Relaxed structures from a DFT study of Si on C's site next to interstitial F in SiC (P63mc)

They can include metastable forms and reference structures, such as a clean host or a free molecule. Learned potentials proposed many of the starting structures, and made any amorphous part.

A periodic cell (C79FSi81, charge +1), relaxed in HSE06:
161
Lattice="-6.1558 10.6622 0 7.6948 -2.6655 -10.0772 -12.3116 -5.3311 0" pbc="T T T"
Si -3.078 -5.32 -10.076
F -4.648 -6.897 -8.445
Si -10.761 2.092 -8.386
C -6.226 -5.181 -8.16
C -3.008 -5.182 -8.163
C 1.519 -2.658 -8.199
C -7.72 -2.637 -8.201
C -4.623 -2.633 -8.186
C -1.51 -2.606 -8.2
C 4.553 -2.645 -8.192
C -9.218 -0.06 -8.202
C -6.16 0.017 -8.188
C -3.08 0.002 -8.193
C 0.011 0.015 -8.199
C 3.079 0.004 -8.191
C -1.548 2.626 -8.2
C -7.613 2.699 -8.182
C -4.584 2.673 -8.194
C 1.54 2.661 -8.195
C -0.045 5.23 -8.205
C -6.151 5.342 -8.189
C -3.078 5.331 -8.196
Si -0.004 -3.541 -7.568
Si -3.03 -3.438 -7.561
Si -7.689 -0.905 -7.563
Si -4.618 -0.866 -7.56
Si -1.523 -0.853 -7.567
Si 1.538 -0.882 -7.569
Si -6.098 1.796 -7.556
Si -3.072 1.765 -7.562
Si 0.004 1.776 -7.566
Si 3.073 1.78 -7.562
Si -4.613 4.447 -7.562
Si -1.571 4.378 -7.57
Si -3.122 7.114 -7.571
Si -6.208 -3.449 -7.549
Si 4.611 -0.864 -7.537
Si 1.533 4.416 -7.544
Si -7.681 4.477 -7.533
Si -4.616 -5.662 -7.392
Si -8.935 1.65 -7.413
Si -0.29 6.944 -7.43
C -9.232 -3.552 -5.667
C -6.161 -3.538 -5.654
C -3.088 -3.54 -5.674
C -10.772 -0.881 -5.655
C -7.694 -0.888 -5.665
C -4.62 -0.882 -5.669
C -1.537 -0.882 -5.674
C 1.542 -0.89 -5.675
C -6.143 1.782 -5.66
C -3.075 1.774 -5.668
C 0.005 1.777 -5.671
C -4.615 4.441 -5.668
C -1.542 4.43 -5.674
C -6.16 7.108 -5.678
C -3.077 7.1 -5.681
C -7.693 -6.225 -5.65
C -12.358 1.751 -5.59
C -9.181 1.759 -5.578
C -7.693 4.444 -5.646
C -10.774 4.473 -5.649
Si -1.546 -2.663 -5.068
Si -3.08 0 -5.052
Si 0.004 0 -5.053
Si -10.773 2.651 -5.069
Si -4.609 7.989 -5.073
Si -6.182 -5.314 -5.008
Si -7.703 -2.66 -5.029
Si -4.621 -2.651 -5.034
Si -9.224 -0.02 -5.002
Si -6.153 0.003 -5.039
Si 3.076 0 -5.047
Si -7.66 2.674 -4.993
Si -4.605 2.667 -5.038
Si -1.537 2.659 -5.049
Si 1.539 2.667 -5.045
Si -9.211 5.349 -5.014
Si -6.147 5.335 -5.042
Si -3.076 5.324 -5.048
Si -0.013 5.303 -5.007
Si -1.567 7.996 -5.003
C -9.225 -5.337 -3.165
C -10.772 -2.661 -3.161
C -4.621 -2.666 -3.15
C -6.157 -0.002 -3.152
C -3.087 -0.009 -3.169
C 0.002 -0.018 -3.155
C -10.775 2.666 -3.172
C -4.611 2.662 -3.151
C -1.535 2.665 -3.165
C -6.151 5.327 -3.157
C -3.07 5.322 -3.159
C -7.721 7.971 -3.202
C -4.59 7.972 -3.203
C -7.699 -2.666 -3.144
C -12.314 -0.015 -3.131
C -9.233 -0.009 -3.128
C -13.859 2.665 -3.13
C -7.681 2.67 -3.126
C -12.314 5.333 -3.138
C -9.237 5.327 -3.145
Si -10.747 -4.434 -2.56
Si -1.563 0.893 -2.563
Si -6.156 8.803 -2.639
Si -7.697 -4.442 -2.513
Si -12.311 -1.788 -2.513
Si -9.234 -1.782 -2.508
Si -6.158 -1.777 -2.518
Si -3.078 -1.782 -2.536
Si -13.853 0.883 -2.513
Si -10.775 0.886 -2.52
Si -7.69 0.887 -2.514
Si -4.618 0.885 -2.524
Si -9.235 3.547 -2.522
Si -3.073 3.548 -2.525
Si -15.397 3.553 -2.525
Si -12.312 3.551 -2.519
Si -6.143 3.554 -2.511
Si -10.773 6.221 -2.516
Si -7.694 6.206 -2.53
Si -4.608 6.207 -2.537
C -6.158 8.715 -0.806
C -10.754 -4.441 -0.671
C -1.552 0.885 -0.673
C -12.311 -1.779 -0.615
C -9.233 -1.779 -0.617
C -6.156 -1.781 -0.626
C -13.853 0.887 -0.622
C -10.775 0.889 -0.627
C -7.69 0.887 -0.628
C -4.613 0.88 -0.629
C -9.239 3.539 -0.632
C -6.147 3.547 -0.623
C -3.071 3.543 -0.629
C -15.398 3.551 -0.627
C -12.312 3.552 -0.626
C -13.851 6.216 -0.621
C -10.771 6.215 -0.628
C -7.704 6.182 -0.639
C -4.607 6.191 -0.643
C -9.23 8.874 -0.636
Si 0.004 -0.141 -0.429
Si -13.847 -2.659 0
Si -7.694 -2.668 0.001
Si -12.313 0.006 -0.001
Si -9.229 0.009 -0.009
Si -6.156 -0.002 -0.008
Si -3.074 -0.012 -0.013
Si -13.852 2.666 -0.003
Si -10.776 2.662 -0.003
Si -7.691 2.664 -0.009
Si -4.61 2.657 -0.003
Si -15.39 5.326 -0.004
Si -12.307 5.329 -0.004
Si -9.241 5.308 -0.009
Si -6.153 5.319 -0.009
Si -3.075 5.321 -0.01
Si -7.71 7.949 -0.041
Si -10.774 7.99 -0.008
Si -4.608 7.958 -0.04

A periodic cell (C79FSi81, charge +2, net moment 1 μB), relaxed in HSE06:
161
Lattice="-6.1558 10.6622 0 7.6948 -2.6655 -10.0772 -12.3116 -5.3311 0" pbc="T T T"
Si -0.006 -5.328 -10.073
Si -1.537 -2.659 -10.076
Si -3.078 -0.004 -10.069
Si 0.006 0 -10.076
F -10.716 3.082 -9.168
C -6.162 -5.314 -8.186
C -3.059 -5.294 -8.183
C -7.695 -2.688 -8.202
C -4.621 -2.672 -8.189
C 1.518 -2.665 -8.197
C 4.575 -2.669 -8.218
C -1.529 -2.647 -8.19
C -9.204 -0.079 -8.209
C -6.159 -0.005 -8.189
C -3.082 -0.013 -8.185
C 0.007 -0.002 -8.191
C 3.087 -0.015 -8.19
C -1.551 2.623 -8.192
C -7.662 2.673 -8.206
C -4.602 2.669 -8.192
C 1.543 2.653 -8.189
C -0.047 5.227 -8.211
C -6.164 5.329 -8.183
C -3.086 5.325 -8.193
Si -0.01 -3.554 -7.56
Si -6.171 -3.54 -7.559
Si -3.055 -3.516 -7.561
Si -7.665 -0.949 -7.56
Si -4.618 -0.897 -7.563
Si -1.531 -0.88 -7.561
Si 1.538 -0.891 -7.564
Si -6.106 1.773 -7.56
Si -3.082 1.756 -7.562
Si 0.002 1.764 -7.564
Si 3.08 1.762 -7.565
Si -10.789 2.618 -7.595
Si -4.625 4.443 -7.556
Si -1.582 4.371 -7.57
Si 1.534 4.416 -7.556
Si -3.129 7.102 -7.569
Si 4.627 -0.892 -7.548
Si -7.698 4.455 -7.535
Si -0.328 6.866 -7.452
Si -8.895 1.547 -7.432
Si -4.604 -5.896 -7.313
C -7.672 -6.218 -5.66
C -9.232 -3.551 -5.675
C -6.168 -3.538 -5.66
C -3.075 -3.534 -5.664
C -10.776 -0.873 -5.672
C -7.705 -0.882 -5.666
C -4.632 -0.887 -5.677
C -1.536 -0.879 -5.664
C 1.542 -0.886 -5.667
C -6.16 1.785 -5.667
C -3.083 1.779 -5.674
C 0.001 1.779 -5.668
C -4.618 4.448 -5.664
C -1.54 4.45 -5.68
C -6.156 7.112 -5.668
C -3.073 7.112 -5.676
C -12.336 1.77 -5.597
C -9.213 1.775 -5.594
C -7.705 4.457 -5.642
C -10.769 4.561 -5.466
Si -1.538 -2.656 -5.055
Si -3.095 -0.003 -5.071
Si 0.002 0.003 -5.051
Si 3.092 -0.001 -5.069
Si -1.544 2.674 -5.068
Si 1.541 2.675 -5.069
Si -4.614 7.997 -5.059
Si -6.184 -5.279 -4.96
Si -7.704 -2.659 -5.034
Si -4.623 -2.656 -5.04
Si -12.314 -0.024 -5.006
Si -9.242 -0.025 -5
Si -6.161 0.003 -5.04
Si -13.875 2.686 -5.007
Si -7.665 2.697 -4.999
Si -4.613 2.672 -5.041
Si -6.15 5.341 -5.035
Si -3.079 5.334 -5.044
Si -9.203 5.389 -4.956
Si -10.778 2.724 -4.944
C -9.203 -5.337 -3.196
C -4.623 -2.665 -3.152
C -10.766 -2.632 -3.197
C -6.167 0.003 -3.155
C -3.111 -0.01 -3.198
C -4.618 2.669 -3.155
C -1.545 2.693 -3.195
C -3.073 5.335 -3.156
C -7.706 7.987 -3.172
C -4.602 7.988 -3.176
C -7.701 -2.659 -3.147
C -12.312 -0.003 -3.134
C -9.238 0.005 -3.131
C 0.001 0.007 -3.12
C -13.852 2.671 -3.133
C -10.774 2.67 -3.101
C -7.69 2.675 -3.129
C -12.326 5.348 -3.097
C -9.214 5.347 -3.095
C -6.15 5.335 -3.148
Si -10.694 -4.396 -2.635
Si -1.619 0.93 -2.629
Si -6.155 8.821 -2.591
Si -7.698 -4.428 -2.503
Si -12.313 -1.782 -2.531
Si -9.232 -1.769 -2.513
Si -6.16 -1.773 -2.519
Si -3.085 -1.777 -2.54
Si -13.853 0.889 -2.513
Si -10.776 0.883 -2.495
Si -7.694 0.894 -2.512
Si -4.632 0.891 -2.533
Si -15.39 3.56 -2.531
Si -12.323 3.567 -2.489
Si -9.223 3.565 -2.489
Si -6.146 3.561 -2.509
Si -3.081 3.561 -2.529
Si -10.77 6.23 -2.498
Si -7.68 6.221 -2.499
Si -4.61 6.214 -2.527
C -10.694 -4.402 -0.788
C -1.609 0.918 -0.774
Si 0.005 0.027 -0.709
C -6.156 8.857 -0.687
C -12.311 -1.784 -0.636
C -9.236 -1.771 -0.619
C -6.162 -1.778 -0.625
C -13.85 0.887 -0.623
C -10.776 0.886 -0.612
C -7.696 0.892 -0.625
C -4.624 0.885 -0.636
C -15.388 3.557 -0.636
C -12.313 3.555 -0.607
C -9.232 3.55 -0.61
C -6.149 3.555 -0.619
C -3.074 3.552 -0.63
C -13.851 6.225 -0.615
C -10.77 6.221 -0.612
C -7.686 6.219 -0.615
C -4.613 6.22 -0.632
C -9.239 8.881 -0.642
Si -10.774 -2.662 -0.022
Si -12.313 -0.005 0
Si -6.163 -0.001 -0.009
Si -3.086 -0.008 -0.049
Si -13.849 2.662 -0.003
Si -4.612 2.66 -0.005
Si -1.533 2.664 -0.024
Si -15.387 5.331 -0.041
Si -12.309 5.335 0
Si -9.233 5.326 0
Si -6.149 5.33 0
Si -3.076 5.327 -0.011
Si -10.781 7.996 -0.006
Si -7.71 7.992 -0.025
Si -4.603 7.994 -0.03

A periodic cell (C79FSi81, net moment 1 μB), relaxed in HSE06:
161
Lattice="-6.1558 10.6622 0 7.6948 -2.6655 -10.0772 -12.3116 -5.3311 0" pbc="T T T"
Si -0.005 -5.332 -10.068
Si -3.077 -0.005 -10.074
Si 1.547 2.672 -10.071
F -10.781 3.188 -9.175
C -6.177 -5.297 -8.192
C -3.049 -5.284 -8.184
C -7.693 -2.68 -8.199
C -4.62 -2.672 -8.191
C 1.502 -2.665 -8.196
C 4.529 -2.669 -8.217
C -1.533 -2.642 -8.191
C -9.19 -0.075 -8.198
C -6.15 -0.006 -8.189
C -3.078 -0.012 -8.188
C 0.007 0.005 -8.193
C 3.081 -0.008 -8.19
C -1.544 2.63 -8.195
C -7.61 2.667 -8.202
C -4.583 2.664 -8.193
C 1.545 2.666 -8.186
C -0.05 5.248 -8.201
C -6.161 5.33 -8.181
C -3.09 5.326 -8.193
Si -0.017 -3.554 -7.56
Si -6.175 -3.543 -7.562
Si -3.057 -3.522 -7.563
Si -7.673 -0.935 -7.56
Si -4.617 -0.899 -7.567
Si -1.529 -0.878 -7.564
Si 1.536 -0.889 -7.567
Si 4.623 -0.898 -7.553
Si -6.099 1.777 -7.564
Si -3.071 1.759 -7.565
Si 0.008 1.774 -7.566
Si 3.081 1.772 -7.565
Si -10.777 2.648 -7.579
Si -4.622 4.438 -7.558
Si -1.571 4.388 -7.569
Si 1.539 4.443 -7.553
Si -3.136 7.109 -7.572
Si -7.696 4.441 -7.539
Si -0.305 6.929 -7.451
Si -8.935 1.605 -7.444
Si -4.612 -5.874 -7.321
C -7.675 -6.23 -5.659
C -9.231 -3.554 -5.674
C -6.17 -3.545 -5.661
C -3.07 -3.535 -5.664
C -10.773 -0.867 -5.663
C -7.693 -0.901 -5.664
C -4.627 -0.896 -5.68
C -1.533 -0.88 -5.668
C 1.54 -0.888 -5.67
C -6.135 1.779 -5.666
C -3.076 1.77 -5.675
C 0.005 1.781 -5.67
C -4.619 4.442 -5.664
C -1.55 4.432 -5.679
C -6.164 7.108 -5.666
C -3.097 7.11 -5.675
C -12.401 1.729 -5.565
C -9.144 1.735 -5.559
C -7.702 4.441 -5.64
C -10.768 4.573 -5.473
Si -1.539 -2.657 -5.054
Si -3.095 -0.009 -5.075
Si 0.005 0.005 -5.056
Si 3.095 -0.007 -5.07
Si -1.543 2.668 -5.07
Si 1.544 2.684 -5.07
Si -4.623 7.994 -5.058
Si -6.176 -5.292 -4.967
Si -7.7 -2.665 -5.037
Si -4.623 -2.667 -5.045
Si -9.216 -0.018 -4.995
Si -6.16 -0.001 -5.047
Si -10.772 2.675 -5.05
Si -7.657 2.664 -4.991
Si -4.606 2.666 -5.044
Si -6.156 5.331 -5.038
Si -3.079 5.333 -5.049
Si -0.023 5.308 -5
Si -9.207 5.377 -4.965
Si -1.573 7.99 -4.998
C -9.205 -5.34 -3.195
C -4.623 -2.669 -3.154
C -10.765 -2.639 -3.193
C -6.165 -0.001 -3.157
C -3.113 -0.014 -3.203
C -4.614 2.669 -3.154
C -1.544 2.689 -3.196
C -3.074 5.335 -3.158
C -7.704 7.989 -3.168
C -4.606 7.992 -3.171
C -7.7 -2.665 -3.146
C -12.313 -0.016 -3.124
C -9.235 -0.009 -3.121
C -0.001 0.006 -3.136
C -13.862 2.672 -3.122
C -10.773 2.664 -3.144
C -7.677 2.677 -3.117
C -12.327 5.342 -3.1
C -9.21 5.344 -3.098
C -6.148 5.336 -3.147
Si -10.7 -4.403 -2.628
Si -1.617 0.924 -2.633
Si -6.156 8.832 -2.581
Si -7.696 -4.436 -2.503
Si -12.31 -1.786 -2.525
Si -9.232 -1.773 -2.509
Si -6.161 -1.777 -2.521
Si -3.087 -1.78 -2.537
Si -13.85 0.887 -2.516
Si -10.775 0.885 -2.512
Si -7.696 0.892 -2.516
Si -4.633 0.89 -2.534
Si -15.39 3.561 -2.52
Si -12.313 3.555 -2.508
Si -9.229 3.555 -2.509
Si -6.146 3.563 -2.505
Si -3.079 3.561 -2.53
Si -10.77 6.222 -2.506
Si -7.681 6.219 -2.499
Si -4.609 6.218 -2.525
C -10.692 -4.41 -0.781
C -1.625 0.918 -0.788
Si -0.002 0.034 -0.659
C -6.156 8.866 -0.674
C -12.311 -1.792 -0.631
C -9.234 -1.775 -0.616
C -6.162 -1.778 -0.625
C -13.85 0.885 -0.623
C -10.776 0.885 -0.619
C -7.697 0.892 -0.625
C -4.631 0.888 -0.639
C -15.388 3.557 -0.628
C -12.309 3.552 -0.616
C -9.233 3.55 -0.619
C -6.147 3.562 -0.615
C -3.078 3.557 -0.633
C -13.846 6.223 -0.616
C -10.767 6.221 -0.618
C -7.684 6.225 -0.614
C -4.613 6.226 -0.631
C -9.241 8.882 -0.641
Si -10.769 -2.667 -0.011
Si -12.313 -0.008 -0.002
Si -9.234 0.006 0
Si -6.168 0 -0.006
Si -3.094 -0.004 -0.036
Si -16.916 2.669 -0.004
Si -13.847 2.662 0
Si -7.69 2.668 -0.003
Si -4.613 2.663 -0.002
Si -1.543 2.662 -0.019
Si -15.38 5.331 -0.019
Si -12.304 5.331 0
Si -9.23 5.326 -0.002
Si -3.076 5.331 -0.005
Si -10.78 7.995 -0.003
Si -7.708 8 -0.005

A periodic cell (C79FSi81, charge +1), relaxed in HSE06:
161
Lattice="-6.1558 10.6622 0 7.6948 -2.6655 -10.0772 -12.3116 -5.3311 0" pbc="T T T"
Si -4.618 -2.663 -10.07
Si -1.541 -2.664 -10.064
Si 1.542 -2.656 -10.074
Si -6.168 0.008 -10.063
Si -3.088 0.013 -10.061
Si 0.009 0.01 -10.064
Si 3.095 0.008 -10.062
Si -4.611 2.693 -10.066
Si -1.535 2.679 -10.066
Si 1.545 2.68 -10.064
C -10.846 2.688 -8.358
C -7.618 2.689 -8.351
C -6.163 -5.328 -8.206
C -3.078 -5.348 -8.184
C -7.697 -2.662 -8.201
C -4.618 -2.669 -8.185
C -1.543 -2.669 -8.183
C 1.54 -2.659 -8.191
C 4.61 -2.656 -8.205
C -9.236 0.004 -8.216
C -6.159 0.002 -8.177
C -3.081 0.005 -8.178
C 0 0.001 -8.183
C 3.083 0.002 -8.182
C -4.606 2.686 -8.184
C -1.534 2.676 -8.184
C 1.542 2.676 -8.187
C -6.141 5.34 -8.196
C -3.073 5.342 -8.195
C -0.002 5.338 -8.197
Si -9.233 1.823 -8.12
Si -4.637 -6.227 -7.587
Si -6.157 -3.556 -7.566
Si -3.079 -3.563 -7.556
Si 0.003 -3.546 -7.561
Si -7.684 -0.895 -7.57
Si -4.615 -0.891 -7.554
Si -1.542 -0.89 -7.557
Si 1.54 -0.884 -7.56
Si 4.615 -0.886 -7.563
Si -6.142 1.788 -7.581
Si -3.07 1.785 -7.557
Si 0 1.777 -7.561
Si 3.079 1.779 -7.563
Si -7.669 4.441 -7.584
Si 1.521 4.442 -7.571
Si -4.606 4.457 -7.555
Si -1.54 4.451 -7.56
Si -3.081 7.116 -7.566
Si -0.01 7.117 -7.592
F -9.236 2.481 -6.621
C -7.7 -6.218 -5.668
C -9.232 -3.56 -5.669
C -6.146 -3.568 -5.672
C -3.082 -3.571 -5.665
C -10.829 -0.974 -5.683
C -7.645 -0.97 -5.685
C -4.617 -0.894 -5.665
C -1.549 -0.902 -5.668
C 1.537 -0.884 -5.669
C -0.014 1.747 -5.671
C -12.379 1.782 -5.678
C -6.081 1.784 -5.671
C -3.049 1.778 -5.666
C -1.536 4.449 -5.668
C -10.808 4.46 -5.669
C -7.646 4.475 -5.664
C -4.603 4.454 -5.661
C -6.154 7.128 -5.669
C -3.103 7.113 -5.671
Si -3.079 -0.002 -5.051
Si -0.014 -0.017 -5.053
Si 3.074 -0.002 -5.051
Si -9.228 1.751 -5.094
Si 1.51 2.607 -5.05
Si -1.525 2.671 -5.051
Si -4.626 8.008 -5.052
Si -6.17 -5.315 -5.044
Si -7.669 -2.713 -5.049
Si -4.614 -2.672 -5.044
Si -1.549 -2.673 -5.048
Si -9.237 -0.353 -5.002
Si -6.148 -0.001 -5.042
Si -4.558 2.676 -5.041
Si -9.232 5.315 -5.04
Si -3.07 5.341 -5.042
Si -0.006 5.333 -5.04
Si -6.126 5.371 -5.038
Si -1.59 8.002 -5.047
Si -11.074 2.809 -4.83
Si -7.385 2.817 -4.831
C -9.23 -5.32 -3.163
C -10.771 -2.657 -3.163
C -4.618 -2.662 -3.156
C -7.695 -2.647 -3.164
C -12.31 0.012 -3.152
C -6.155 0.012 -3.155
C -3.087 0.004 -3.169
C -0.009 0.004 -3.168
C -13.857 2.678 -3.15
C -1.531 2.682 -3.169
C -12.314 5.342 -3.153
C -3.07 5.344 -3.154
C -7.703 7.996 -3.162
C -4.62 8.006 -3.166
C -9.235 0.003 -3.111
C -4.601 2.681 -3.145
C -9.231 5.33 -3.15
C -6.143 5.346 -3.143
C -10.85 2.72 -2.981
C -7.615 2.72 -2.982
Si -10.777 -4.435 -2.55
Si -1.556 0.905 -2.562
Si -6.165 8.885 -2.551
Si -7.683 -4.418 -2.548
Si -12.309 -1.771 -2.525
Si -9.234 -1.787 -2.492
Si -6.151 -1.768 -2.525
Si -3.08 -1.771 -2.531
Si -13.851 0.902 -2.517
Si -10.797 0.899 -2.48
Si -7.669 0.898 -2.483
Si -4.613 0.902 -2.523
Si -15.398 3.561 -2.544
Si -9.233 3.583 -2.463
Si -3.063 3.566 -2.524
Si -10.772 6.227 -2.52
Si -7.69 6.225 -2.52
Si -4.608 6.233 -2.532
Si -12.369 3.598 -2.431
Si -6.095 3.596 -2.431
C -10.775 -4.436 -0.666
C -1.578 0.918 -0.689
C -15.391 3.56 -0.654
C -13.813 6.256 -0.676
C -6.164 8.886 -0.662
C -12.308 -1.772 -0.629
C -9.234 -1.78 -0.61
C -6.15 -1.762 -0.632
C -13.846 0.9 -0.622
C -10.775 0.893 -0.6
C -7.696 0.892 -0.603
C -4.624 0.903 -0.63
C -12.342 3.583 -0.564
C -9.234 3.567 -0.587
C -6.125 3.577 -0.566
C -3.073 3.567 -0.632
C -10.765 6.228 -0.625
C -7.69 6.224 -0.624
C -4.611 6.218 -0.639
C -9.234 8.895 -0.636
Si -0.057 0.03 -0.13
Si -15.336 5.366 -0.122
Si -4.621 7.984 -0.072
Si -10.775 -2.669 -0.004
Si -7.681 -2.65 -0.007
Si -15.383 0.004 -0.009
Si -3.089 0.012 -0.02
Si -1.542 2.676 -0.019
Si -10.769 8.007 -0.007
Si -7.7 8.003 -0.015

A periodic cell (C79FSi81, charge -1), relaxed in HSE06:
161
Lattice="-6.1558 10.6622 0 7.6948 -2.6655 -10.0772 -12.3116 -5.3311 0" pbc="T T T"
Si 0.005 -5.336 -10.056
Si -4.62 -2.669 -10.071
Si -1.538 -2.674 -10.069
Si 1.539 -2.666 -10.075
Si -6.168 0 -10.066
Si -3.083 0 -10.068
Si 0.004 -0.002 -10.073
Si 3.088 -0.002 -10.071
Si -4.616 2.676 -10.066
Si -1.534 2.665 -10.074
Si 1.549 2.663 -10.075
Si -3.076 5.333 -10.076
C -9.235 -0.078 -8.286
C -10.852 2.643 -8.305
C -7.614 2.646 -8.299
C -6.153 -5.341 -8.194
C -3.083 -5.251 -8.241
C -7.692 -2.68 -8.194
C -4.628 -2.656 -8.184
C -1.533 -2.655 -8.184
C 1.536 -2.665 -8.19
C 4.602 -2.664 -8.198
C -6.161 -0.007 -8.177
C -3.08 0.001 -8.181
C 0.001 -0.002 -8.187
C 3.081 -0.006 -8.187
C -4.598 2.673 -8.183
C -1.531 2.663 -8.187
C 1.541 2.654 -8.19
C -6.15 5.329 -8.178
C -3.072 5.333 -8.188
C 0.002 5.32 -8.188
Si -9.234 1.736 -7.829
Si -6.156 -3.571 -7.559
Si 0 -3.559 -7.556
Si -3.081 -3.537 -7.571
Si -7.704 -0.903 -7.567
Si -4.625 -0.889 -7.554
Si -1.538 -0.888 -7.558
Si 1.54 -0.89 -7.56
Si 4.625 -0.888 -7.559
Si -6.142 1.78 -7.572
Si -3.069 1.779 -7.557
Si 0.004 1.77 -7.561
Si 3.081 1.77 -7.562
Si -4.616 4.45 -7.551
Si -1.534 4.44 -7.56
Si 1.547 4.429 -7.568
Si -3.083 7.111 -7.562
Si -0.013 7.107 -7.58
Si -4.583 -6.241 -7.547
Si -7.729 4.427 -7.546
F -9.232 3.58 -6.862
C -7.717 -6.214 -5.66
C -9.234 -3.559 -5.665
C -6.163 -3.547 -5.662
C -3.083 -3.547 -5.668
C -10.809 -0.964 -5.665
C -7.666 -0.948 -5.665
C -4.619 -0.887 -5.662
C -1.546 -0.895 -5.665
C 1.535 -0.879 -5.667
C -0.007 1.748 -5.668
C -12.392 1.781 -5.672
C -6.07 1.786 -5.665
C -3.045 1.776 -5.665
C -1.528 4.442 -5.668
C -4.588 4.453 -5.655
C -6.143 7.144 -5.662
C -3.103 7.112 -5.668
Si -9.233 1.72 -5.643
C -10.873 4.54 -5.613
C -7.59 4.551 -5.614
Si -6.207 -5.289 -5.01
Si -7.682 -2.689 -5.042
Si -4.62 -2.666 -5.043
Si -1.546 -2.669 -5.047
Si -12.307 0.004 -5.045
Si -6.157 0.006 -5.043
Si -3.079 -0.002 -5.047
Si -0.012 -0.014 -5.046
Si 3.068 0.002 -5.042
Si 1.519 2.621 -5.041
Si -4.564 2.672 -5.04
Si -1.522 2.665 -5.048
Si -9.235 5.34 -5.027
Si -3.06 5.336 -5.045
Si -6.096 5.39 -5.014
Si -4.62 8.014 -5.046
Si -1.583 8.001 -5.044
Si -9.239 -0.274 -4.907
Si -10.984 2.793 -4.945
Si -7.48 2.799 -4.947
C -9.236 -5.329 -3.153
C -7.696 -2.668 -3.151
C -4.62 -2.666 -3.151
C -12.306 0.002 -3.154
C -6.158 0.001 -3.152
C -3.084 -0.003 -3.161
C -0.008 -0.007 -3.161
C -13.855 2.669 -3.151
C -1.532 2.668 -3.165
C -3.062 5.332 -3.157
C -7.7 7.991 -3.159
C -4.615 7.997 -3.161
C -10.774 -2.676 -3.149
C -10.813 2.684 -3.073
C -7.653 2.686 -3.076
C -4.602 2.671 -3.146
C -12.328 5.34 -3.125
C -9.233 5.335 -3.136
C -6.133 5.343 -3.13
C -9.235 -0.058 -3.05
Si -10.781 -4.449 -2.523
Si -7.695 -4.433 -2.515
Si -12.31 -1.778 -2.524
Si -9.231 -1.814 -2.466
Si -6.158 -1.778 -2.518
Si -3.079 -1.779 -2.524
Si -13.845 0.893 -2.519
Si -10.777 0.884 -2.5
Si -7.69 0.884 -2.504
Si -4.617 0.891 -2.523
Si -1.549 0.892 -2.541
Si -15.392 3.553 -2.531
Si -12.339 3.57 -2.472
Si -9.233 3.559 -2.507
Si -6.125 3.569 -2.478
Si -3.064 3.556 -2.521
Si -10.777 6.221 -2.512
Si -7.687 6.219 -2.516
Si -4.6 6.217 -2.526
Si -6.161 8.876 -2.538
C -1.56 0.897 -0.665
C -15.39 3.545 -0.651
C -4.606 6.194 -0.653
C -6.158 8.869 -0.658
C -10.777 -4.445 -0.639
C -12.316 -1.774 -0.638
C -9.226 -1.796 -0.598
C -6.154 -1.776 -0.623
C -13.848 0.89 -0.624
C -10.775 0.886 -0.608
C -7.694 0.886 -0.613
C -4.621 0.889 -0.629
C -12.327 3.562 -0.59
C -9.234 3.553 -0.612
C -6.141 3.555 -0.598
C -3.071 3.551 -0.629
C -13.834 6.233 -0.643
C -10.768 6.221 -0.619
C -7.689 6.215 -0.621
C -9.231 8.884 -0.628
Si -0.032 -0.002 -0.06
Si -15.363 5.334 -0.052
Si -4.616 7.961 -0.058
Si -10.778 -2.659 -0.005
Si -3.081 0.003 -0.009
Si -1.536 2.661 -0.001
Si -3.072 5.323 -0.004
Si -7.69 7.993 -0.004
